Compound & Symmetry & Case & Theory & Volume per atom [Å3/atom] \\
\hline
magnesium hafnate & P4mm, no. 99 & - & PBEsol & 13.6 \\
zinc silicon nitride & P3m1, no. 156 & at 10 GPa & PBE & 10.2 \\
SnPN3 & Amm2 & - & PET-OMAD-S (machine-learned potential) & 13.8 \\
GaAlN2 & P3m1 & -1% uniaxial strain along [0001] & MS2 & 11.1 \\